Simulation summary

| compound | space group | case | method | remark | result |
|---|---|---|---|---|---|
| methylated a-SiO₂ representing SiOCH, with surface densities of 2.8 nm⁻² for Si-CH₃ and 1.4 nm⁻² for OH | - | reaction C-H* + RuO4 → C-(RuO4·H)* at a full inhibitor layer of (dimethylamino)trimethylsilane (bound by SiMe3(NMe2) + H* → SiC3H9* + C2H7N; 0.7 per nm²), 1.45 nm² supercell, gas pressure 10 Pa | transition-state theory on ωB97M-V//r2SCAN+rVV10 | not checked against measurements; its electronic state is in doubt; one patch of a glass that a learned potential made; the slab may have a lower form; with estimated vibrations | Arrhenius activation energy of the reaction from the adsorbed state (250 °C) 1.26 eV; log10 of the rate constant of the reaction from the adsorbed state in s⁻¹ (250 °C) -0.3; log10 of the reverse rate constant in s⁻¹ (250 °C) -13.5; log10 of the forward rate per site in s⁻¹, ignoring the reverse reaction (250 °C) -6.9 |
| gas-phase ion-pair formation e⁻ + HfF4(NHMe2) → HfF4⁻ + HNMe2⁺ + e⁻ | - | - | B2GP-PLYP-D3(BJ)//ωB97X-D3(BJ) | not checked against measurements | thermochemical threshold energy at 0 K 9.05 eV |
| V_O in amorphous In-Ga-Zn-O (In:Ga:Zn = 5:1:6 at. ratio) | - | Fermi level at the conduction band minimum (CBM), statistics over 27 possible electron trap sites | HISS | a learned potential made the glass; not checked against measurements | share of sites whose stable charge is 0 63 %; share of sites whose stable charge is +2 37 % |
| electron-induced heterolytic cleavage SiCl₂(PH₃) → SiCl(PH₃)⁺ + Cl⁻ in the gas phase | - | - | r2SCAN-D4//ωB97X-D3(BJ) | not checked against measurements | thermochemical threshold energy at 0 K 7.27 eV |
| amorphous HfO₂ surface with an OH density of 6.7 nm⁻² | - | inhibitor layer of pivalic acid (bound by tBuCOOH + OH* → C5H9O2* + H2O), 1.19 nm² supercell, coverage of 0.8 molecules/nm² | r2SCAN+rVV10 | one patch of a glass that a learned potential made | highest occupied level of the slab (relative to vacuum) -5.32 eV; lowest unoccupied level of the slab (relative to vacuum) -0.95 eV |
| wurtzite AlN with Sr on 4.17% of the cation sites and Si on 4.17% of the cation sites | - | stress-free, one quasi-random Al44Sr2Si2N48 cell, single domain | r2SCAN meta-GGA | not checked against measurements | piezoelectric constant e33 1.46 C/m²; piezoelectric constant e31 -0.49 C/m²; piezoelectric constant e15 -0.35 C/m²; piezoelectric constant e31,f of a clamped film -0.92 C/m² |
| Al2O3 on cation-terminated In0.5Ga0.5As(001) | - | Al atom (bonded to 4 O at 1.70 to 1.79 Å; 1.4 Å into the amorphous Al2O3 from the interface) in a stack | HSE06 hybrid DFT | one small model of the interface; the alloy is an ordered stand-in | intrinsic-atomic-orbital (IAO) charge of Al (ground state) 1.33 e |
| Ba₃CrN₃ | No. 176 | cell and coordinates from the r²SCAN meta-GGA | r2SCAN + SOC + Boltzmann transport with a constant mean free path | the same calculation in r2SCAN missed its lab check; the structure isn't fully relaxed; a component's sign depends on the scattering that is assumed; so anisotropic that a polycrystal's value can lie far from the mean; numerically unsure, as it hardly conducts in one direction | ordinary weak-field Hall coefficient at 295 K (negative if electron-like) (field along a) -6.33 ×10⁻¹⁰ m³/C; ordinary weak-field Hall coefficient at 295 K (negative if electron-like) (field along c) 437 ×10⁻¹⁰ m³/C; ordinary weak-field Hall coefficient at 295 K (negative if electron-like) (averaged over directions) 141 ×10⁻¹⁰ m³/C |
| Ta | No. 229 | Hf_Ta at the 1/2⟨111⟩ edge dislocation, 1/2⟨111⟩(110) slip system, dislocation line along ⟨112⟩, one defect every 8.0 Å along the dislocation | DFT (PBEsol) | - | distance from Hf to its nearest atom (in the bulk) 2.89 Å; Löwdin charge of Hf (in the bulk) -0.05 e |
| thermal ALD of NiAl on Al/Ni-terminated NiAl(110) from Ni(CH2CHCH2)Cp, then Al(CH3)3, then H2 | - | doses: 10 Pa for 2 s then 100 Pa for 10 s then 100 Pa for 10 s, with 5 s purges | a mean-field microkinetic model on rev-vdW-DF2 (worse than guessing on published processes) | this model missed its lab check; the model has no sink for the precursor's carbon, so any that stays limits growth; no growth of NiAl, with solid C favoured; that may be false, as this functional puts deposition too far uphill; not yet steady | net Al growth per cycle (100 °C) 0.015 atoms/nm²; net Ni growth per cycle (100 °C) 0.036 atoms/nm²; net Al growth per cycle (200 °C) 0.34 atoms/nm²; net Ni growth per cycle (200 °C) 0.10 atoms/nm² |
| amorphous Si3N4 with 4.3 NH2 and 4.3 NH per nm² | - | reaction [C2H3O2]* + Hf(NEtMe)4 → NEtMe* + [C2H3O2]Hf(NEtMe)3 (Hf(NEtMe)4 = tetrakis(ethylmethylamido)hafnium) at a full inhibitor layer of acetic acid (bound by AcOH + NH2* → C2H3O2* + NH3; 4.3 per nm²), less one molecule per cell,, 1.16 nm² cell | ωB97M-V//r2SCAN+rVV10 | not checked against measurements; its edge-sharing tetrahedra may be unusually reactive; one patch of a glass that a learned potential made; the slab has a lower form | reaction energy (from the separated reactants to the adsorbed products) -1.81 eV; reaction energy (from the separated reactants to the separated products) -0.77 eV |
| reaction Ti(N(CH3)2)4* + H* → Ti(N(CH3)2)3* + HN(CH3)2* on Si-terminated TiSi(210) (axes b < c < a) | - | - | optB88-vdW//rev-vdW-DF2 | the same calculation in rev-vdW-DF2 missed its lab check | activation barrier from the separately adsorbed reactants 0.73 eV |
| electron-induced heterolytic cleavage AsF₂ → AsF⁺ + F⁻ in the gas phase | - | - | r2SCAN-D4//ωB97X-D3(BJ) | not checked against measurements | thermochemical threshold energy at 0 K 10.78 eV |
| transformation of surface-bound Ta(NH₂)I₂ into surface-bound Ta(HI)(NH)I on the nitrogen-terminated (101̄1) face of epsilon-TaN | - | - | optB88-vdW//rev-vdW-DF2 | this method puts whole depositions too far uphill | reaction energy (each species adsorbed separately) 1.27 eV |
| the aqueous cleavage of the Si-O bond of SiF3-OGe(OH)3 (a cluster model of SiGe's oxide) by water | - | 3 further explicit waters, in pure water, associative path | r2SCAN-D4/SMD//B3LYP-D4 | this method missed its lab check | Gibbs energy of the third intermediate relative to the separated reactants (adduct, 25 °C) 8.9 kJ/mol; Gibbs energy of the fourth transition state relative to the separated reactants (Si-O breaks, 25 °C) 21.3 kJ/mol; Gibbs energy of the product complex relative to the separated reactants (25 °C) 2.3 kJ/mol |
| GaSb | No. 216 | coherent twin boundary with (111) as the twin plane, rotational twin, out-of-plane strain of −3%, with the work done against the resulting stress, held constant, included, one boundary per 34 Å | HSE06 on r2SCAN geometries | not checked against measurements; a shift away from the gap comes only from the repetition | calculated band gap narrowing 0.046 eV; valence band edge relative to the perfect crystal's -0.004 eV; conduction band edge relative to the perfect crystal's -0.050 eV |
| Cu3Au-type PtCu₃ | - | - | PBEsol + Boltzmann transport | the same calculation in r2SCAN missed its lab check | electron mean free path at 295 K, as ρλ over the phonon-limited resistivity 25.8 nm; current-weighted electron mean free path at 295 K 29.3 nm |
| Zn₀.₆₇Mg₀.₃₃O (wurtzite), La content 12.5% of cation sites, compensating cation vacancies 6.25% of cation sites | - | no applied stress, one SQS realization with cell contents Zn₂₃Mg₁₆La₆O₄₈, uniformly poled (one domain) | r2SCAN meta-GGA | not checked against measurements | elastic constant C11 149 GPa; elastic constant C12 86 GPa; elastic constant C13 76 GPa; elastic constant C33 155 GPa; elastic constant C44 36 GPa |
| fluorinated wurtzite ZnO(10-10), with 11.9 F per nm² | - | top Zn atom (originally bonded to 4 F and 1 O) carrying 2 H (the surface has 2 F fewer), 1.34 nm² cell | r2SCAN+rVV10 | a state may be metastable; the surface is metastable, as it has a lower form | Bader charge of the Zn atom 1.08 e; total Bader charge of the ligands -0.77 e; outward displacement of the Zn atom 1.46 Å; length of the Zn atom's shortest bond to the surface 1.92 Å; number of the Zn atom's remaining bonds to the surface 2 |
| a-In-Zn-O (cation ratio In:Zn = 1:3) | - | O atom (neighbours Zn at 1.90 Å (which has 3 O), Zn at 1.95 Å (4 O), In at 2.08 Å (5 O); 2.34 Å from the defect) at interstitial H (charge 0; as H on metal; nearest metals Zn at 1.7 Å, Zn at 1.9 Å, In at 2.1 Å, In at 2.7 Å and Zn at 3.1 Å) | LAK on r2SCAN geometries | a learned potential made the glass; the structure isn't a minimum in HSE06; this form is never the stable one in HSE06 | isotropic ¹⁷O hyperfine coupling -31.1 MHz; principal ¹⁷O hyperfine value (smallest in size) -13.7 MHz; principal ¹⁷O hyperfine value (middle in size) -14.1 MHz; principal ¹⁷O hyperfine value (largest in size) -65.4 MHz |
| free-standing (111) slab of monoclinic (P21/c) ZrO₂ with 5 cation layers | - | H₂O adsorbed on both faces, 3 per 49 Å² on each | r2SCAN+rVV10 | not checked against measurements | mean bond length of O bound to 3 cations (at the surface) 2.13 Å; mean Bader charge of O bound to 3 cations (at the surface) -1.32 e; mean bond length of O bound to 4 cations (at the surface) 2.19 Å; mean Bader charge of O bound to 4 cations (at the surface) -1.36 e; mean bond length of OH bound to 1 cation (at the surface) 2.11 Å; mean Bader charge of OH bound to 1 cation (at the surface) -0.68 e |
| t-phase HfO₂ (space group P42/nmc) with 18.8 cation% Ce | - | 0 GPa, Hf₂₆Ce₆O₆₄ quasirandom supercell, single configuration | r2SCAN meta-GGA | the same calculation in r2SCAN+rVV10 missed its lab check; the tetragonal cell is distorted, and is tetragonal only on average | energy relative to the polar Pca21 phase 19.4 meV per formula unit |
| the gas-phase dissociative ionization e⁻ + SbH2(vinyl) → SbH(vinyl) + H⁺ + 2 e⁻ | - | - | CCSD(T)//ωB97X-D3(BJ) | not checked against measurements | thermochemical threshold energy at 0 K 16.32 eV |
| loss of one F atom from adsorbed MoF₃ to the Mo(111) surface, leaving MoF₂* and F* | - | - | harmonic transition-state theory on optB88-vdW//rev-vdW-DF2 | the same calculation in rev-vdW-DF2 missed its lab check on barriers | log10 of the forward rate constant in s⁻¹ (200 °C) 11.1; log10 of the forward rate constant in s⁻¹ (300 °C) 11.4; log10 of the forward rate constant in s⁻¹ (400 °C) 11.6; log10 of the backward rate constant in s⁻¹ (300 °C, per site at unit coverages) 10.7 |